{"formula": "orthorhombic ordered Hf0.5Zr0.5O2", "sg": "No. 65", "case": "Br_O, site 4g, first coordination shell of 1 Hf and 2 Zr, d_avg = 2.10 Å", "xc": "r2SCAN", "bromine Bader net charge at a total defect charge of +1 [e]": -0.61}